Calculated properties

r2SCAN predicts that the (001) surface of LiAgSn2F10·2H2O (space group P1, triclinic) has a surface energy per unit area of 0.29 J m⁻². r2SCAN+rVV10 predicts that Cu3In2Sb4 (space group P4/mmm, tetragonal) has a ΔHf of 0.13 eV per atom.